Simulation summary

OH⁻ attack on SiH(OH)2–OSiH3 (molecular model of HSQ) in water with cleavage of the Si–O bond, 3 further explicit waters, etchant at 1 mol/L, associative path by PBE0-D3(BJ)/SMD//B3LYP-D4 (remark: this method missed its lab check) -> Gibbs energy of the reactant complex relative to the separated reactants (25 °C) -17.7 kJ/mol, Gibbs energy of the first transition state relative to the separated reactants (Si-O forms, 25 °C) 38.5 kJ/mol, Gibbs energy of the intermediate relative to the separated reactants (adduct, 25 °C) 11.8 kJ/mol, Gibbs energy of the second transition state relative to the separated reactants (Si-O breaks, 25 °C) 20.8 kJ/mol, Gibbs energy of the product complex relative to the separated reactants (25 °C) -18.2 kJ/mol
aqueous cleavage of the Si-O bond of Si(CH3)(OCH3)(CH2OC(O)(C(CH3)(=CH2)))-OCH3 by acid hydrolysis with H3O⁺, 3 further explicit waters, etchant at 1 mol/L, associative path by ωB97M-V/C-PCM//B3LYP-D4 (remark: this method missed its lab check; probably too high, as the hydronium must stay beside the bond) -> Gibbs energy of the reactant complex relative to the separated reactants (25 °C) 27.1 kJ/mol, Gibbs energy of the first transition state relative to the separated reactants (Si-O forms and H transfer, 25 °C) 65.7 kJ/mol, Gibbs energy of the intermediate relative to the separated reactants (adduct, 25 °C) 66.3 kJ/mol, Gibbs energy of the second transition state relative to the separated reactants (Si-O breaks and H transfer, 25 °C) 71.6 kJ/mol, Gibbs energy of the product complex relative to the separated reactants (25 °C) 29.0 kJ/mol
aqueous cleavage of the Si-O bond of Si(CH=CH2)(OH)2-OSiH3 (a cluster model of a low-k film or a silane's monolayer) by H3PO4, 3 further explicit waters, etchant at 1 mol/L, associative path by PBE0-D3(BJ)/SMD//B3LYP-D4 (remark: this method missed its lab check) -> Gibbs energy of the reactant complex relative to the separated reactants (25 °C) 12.9 kJ/mol, Gibbs energy of the first transition state relative to the separated reactants (Si-O forms, 25 °C) 55.2 kJ/mol, Gibbs energy of the first intermediate relative to the separated reactants (adduct, 25 °C) 50.7 kJ/mol, Gibbs energy of the second transition state relative to the separated reactants (H transfer, 25 °C) 78.8 kJ/mol, Gibbs energy of the second intermediate relative to the separated reactants (adduct, 25 °C) 67.1 kJ/mol, Gibbs energy of the product complex relative to the separated reactants (25 °C) 14.1 kJ/mol
Cl⁻-mediated splitting of Hf(OH)3-OHf(OH)3 (HfO2 model cluster) at its Hf–O bond under aqueous conditions, 3 further explicit waters, etchant at 1 mol/L, a path on which the metal first binds the new group by ωB97M-V/SMD//B3LYP-D4 (remark: this method missed its lab check; includes the metal's uptake of water; the metal may hold too few waters; forms with a further bridge, which can be much lower, were left out) -> Gibbs energy of the reactant complex relative to the separated reactants (25 °C) -85.7 kJ/mol, Gibbs energy of the first transition state relative to the separated reactants (Hf-Cl forms, 25 °C) -61.8 kJ/mol, Gibbs energy of the intermediate relative to the separated reactants (with the bond whole and a new group other than water on the metal, 25 °C) -105.8 kJ/mol, Gibbs energy of the second transition state relative to the separated reactants (Hf-O breaks, 25 °C) -41.7 kJ/mol, Gibbs energy of the product complex relative to the separated reactants (25 °C) -50.2 kJ/mol
aqueous-phase H2O2 oxidation of the SiH2(OH)-Si(OH)3 cluster model of Si at its Si-Si bond, 3 further explicit waters, etchant at 1 mol/L, multistep oxidation by LC-ωPBE-D3(BJ)/SMD//B3LYP-D4 (remark: this method missed its lab check) -> Gibbs energy of the reactant complex relative to the separated reactants (25 °C) 16.0 kJ/mol, Gibbs energy of the intermediate relative to the separated reactants (adduct, 25 °C) 80.4 kJ/mol, Gibbs energy of the second transition state relative to the separated reactants (Si-O forms, Si-Si breaks, O-O breaks and H transfer, 25 °C) 102.7 kJ/mol, Gibbs energy of the product complex relative to the separated reactants (25 °C) -562.9 kJ/mol
the aqueous cleavage of the Si-O bond of Si((CH2)3NH2)(OH)2-OSiH3 (a cluster model of a low-k film or a silane's monolayer) by HF2⁻, 3 further explicit waters, etchant at 1 mol/L, associative path by PBE0-D3(BJ)/SMD//B3LYP-D4 (remark: this method missed its lab check) -> Gibbs energy of the reactant complex relative to the separated reactants (25 °C) -4.3 kJ/mol, Gibbs energy of the first transition state relative to the separated reactants (Si-F forms, 25 °C) 37.8 kJ/mol, Gibbs energy of the intermediate relative to the separated reactants (adduct, 25 °C) 24.2 kJ/mol, Gibbs energy of the second transition state relative to the separated reactants (Si-O breaks, 25 °C) 47.9 kJ/mol, Gibbs energy of the product complex relative to the separated reactants (25 °C) 7.4 kJ/mol
the aqueous cleavage of the Ta-O bond of TaO(OH)2-OTaO(OH)2 (a cluster model of Ta2O5) by H2PO4⁻, 3 further explicit waters, etchant at 1 mol/L, a path on which the metal first binds the new group by ωB97M-V/SMD//B3LYP-D4 (remark: this method missed its lab check; includes the metal's uptake of water; the metal may hold too few waters; forms with a further bridge, which can be much lower, were left out) -> Gibbs energy of the reactant complex relative to the separated reactants (25 °C) -49.1 kJ/mol, Gibbs energy of the first transition state relative to the separated reactants (Ta-O forms, 25 °C) -36.8 kJ/mol, Gibbs energy of the first intermediate relative to the separated reactants (with the bond whole and a new group other than water on the metal, 25 °C) -96.2 kJ/mol, Gibbs energy of the second transition state relative to the separated reactants (H transfer, 25 °C) -63.5 kJ/mol, Gibbs energy of the second intermediate relative to the separated reactants (with the bond whole and a new group other than water on the metal, 25 °C) -73.3 kJ/mol, Gibbs energy of the product complex relative to the separated reactants (25 °C) -39.5 kJ/mol
B–O scission by HF(aq) + H3O⁺(aq) in borosilicate glass modeled as the B(OH)2–OSi(OH)3 cluster, 3 further explicit waters, etchant at 1 mol/L, its parts already together, associative path by DLPNO-CCSD(T)/CBS//B3LYP-D4 plus ωB97M-V/SMD solvation (remark: this method missed its lab check) -> Gibbs energy of the reactant complex relative to the separated reactants (25 °C) 30.5 kJ/mol, Gibbs energy of the first transition state relative to the separated reactants (B-F forms and H transfer, 25 °C) 54.0 kJ/mol, Gibbs energy of the first intermediate relative to the separated reactants (adduct, 25 °C) 21.3 kJ/mol, Gibbs energy of the second intermediate relative to the separated reactants (adduct, 25 °C) 6.5 kJ/mol, Gibbs energy of the third transition state relative to the separated reactants (B-O breaks and 2 H transfers, 25 °C) 44.6 kJ/mol, Gibbs energy of the product complex relative to the separated reactants (25 °C) 21.5 kJ/mol
oxidation of the Si–Ge linkage in the SiGe model compound SiH2F–GeH3 with AcOOH in H2O, 3 further explicit waters, etchant at 1 mol/L, multistep oxidation by r²SCAN-D4/SMD//B3LYP-D4 (remark: this method missed its lab check) -> Gibbs energy of the reactant complex relative to the separated reactants (25 °C) 24.6 kJ/mol, Gibbs energy of the intermediate relative to the separated reactants (adduct, 25 °C) 30.4 kJ/mol, Gibbs energy of the second transition state relative to the separated reactants (Si-O forms, Ge-O forms, Si-Ge breaks and O-O breaks, 25 °C) 27.1 kJ/mol, Gibbs energy of the product complex relative to the separated reactants (25 °C) -433.3 kJ/mol
F⁻-mediated splitting of Si(NH2)3-NHCH3 (SiCN model cluster) at its Si–N bond under aqueous conditions, 3 further explicit waters, etchant at 1 mol/L, associative path by ωB97M-V/SMD//B3LYP-D4 (remark: this method missed its lab check) -> Gibbs energy of the reactant complex relative to the separated reactants (25 °C) 27.0 kJ/mol, Gibbs energy of the first transition state relative to the separated reactants (Si-F forms, 25 °C) 73.7 kJ/mol, Gibbs energy of the first intermediate relative to the separated reactants (adduct, 25 °C) 56.4 kJ/mol, Gibbs energy of the second intermediate relative to the separated reactants (adduct, 25 °C) 34.4 kJ/mol, Gibbs energy of the third transition state relative to the separated reactants (Si-N breaks, 25 °C) 56.4 kJ/mol, Gibbs energy of the product complex relative to the separated reactants (25 °C) 2.5 kJ/mol
Si–H bond-breaking reaction of the model silicon cluster SiH(SiH3)2-H with OH⁻ in water, 1 further explicit water, etchant at 1 mol/L, associative path by LC-ωPBE-D3(BJ)/SMD//B3LYP-D4 (remark: this method missed its lab check; with so few waters the separated reactants lie too high, so the etchant seems too reactive) -> Gibbs energy of the reactant complex relative to the separated reactants (25 °C) 26.9 kJ/mol, Gibbs energy of the first transition state relative to the separated reactants (Si-O forms, 25 °C) 40.9 kJ/mol, Gibbs energy of the intermediate relative to the separated reactants (adduct, 25 °C) 17.9 kJ/mol, Gibbs energy of the second transition state relative to the separated reactants (Si-H breaks and H transfer, 25 °C) 48.4 kJ/mol, Gibbs energy of the product complex relative to the separated reactants (25 °C) -54.8 kJ/mol
the aqueous oxidation of the In-Sb bond of InCl2(H2O)-SbH2 (a cluster model of InSb) by Br2, 3 further explicit waters, etchant at 1 mol/L, one-step oxidation by ωB97M-V/SMD//B3LYP-D4 (remark: this method missed its lab check; includes the metal's uptake of water; the metal may hold too few waters) -> Gibbs energy of the reactant complex relative to the separated reactants (25 °C) 43.7 kJ/mol, Gibbs energy of the product complex relative to the separated reactants (25 °C) -226.1 kJ/mol